DFT results

Compound; Symmetry; Functional; Remark; Mixing energy relative to In₂Ga₂SSe₃ and In₂Ga₂STe₃ in the Pm structure [meV/atom]
In₂Ga₂STe₂Se; Pm; DFT-LDA; doubtful: it includes the strain energy of another functional's geometry; -2.184